Compound, Symmetry, System, Functional, Work function φ [eV]
(0001)-oriented ScZr6Sn2N6 surface, "R-3m, No. 166", -, r2SCAN, 5.1
SmNi3Ge3, I4/mmm, "(116) surface, no spin", r2SCAN, 4.2
(001)-oriented TaZnGa2 surface, "Cmmm, No. 65", -, r2SCAN, 3.6
Sr2Pt5B2, P4/mmm, (101) surface, LDA, 3.5
(213)-oriented PtZn3 surface, "I4/mmm, No. 139", -, r2SCAN, 4.5
(10-11)-oriented Pr3Si2 surface, "R-3, No. 148", -, PBEsol, 3.3
(0001)-oriented Hf8Tl2C7 surface, "R-3m, No. 166", -, r2SCAN+rVV10, 4.5
(20-1)-oriented Y2GeSi surface, "P2_1/m, No. 11", -, r2SCAN, 3.0
BaIrO3, C2/c, (010) surface, r2SCAN, 3.5
LiZrTiTaC2S2, R-3m, (0001) surface, r2SCAN, 2.0
(0001)-oriented KY3Te4 surface, "R-3m, No. 166", -, r2SCAN+rVV10, 1.7
Y2RuRh, Fm-3m, (111) surface, r2SCAN, 3.4
(110)-oriented MnIrTe surface, "F-43m, No. 216", -, r2SCAN, 4.4
(0001)-oriented Ba2PdPt surface, "P-3m1, No. 164", -, r2SCAN, 2.7
(113)-oriented Fe3Pd8 surface, "C2/m, No. 12", -, r2SCAN, 4.8
(0001)-oriented Ti4Sn2C3 surface, "R-3m, No. 166", -, r2SCAN, 5.0
B2 CoAl, Pm-3m, (211) surface, r2SCAN, 4.6
(110)-oriented CaMgNi4 surface, "F-43m, No. 216", -, r2SCAN, 3.5
(0001)-oriented Ru2PtSn6 surface, "P-3m1, No. 164", -, r2SCAN, 4.4
(102)-oriented Lu5Ag2Sb surface, "I4/mcm, No. 140", -, r2SCAN+rVV10, 3.4
(11-20)-oriented ScNbFeAl3 surface, "P-3m1, No. 164", -, r2SCAN, 4.1
(0001)-oriented TiNb2S6 surface, "P-3m1, No. 164", -, LDA, 6.4
(210)-oriented ZrW2 surface, "Fd-3m, No. 227", -, r2SCAN, 3.8
(112)-oriented Hf4MnOs2Ir surface, "P4/mmm, No. 123", ISPIN = 1, r2SCAN, 4.5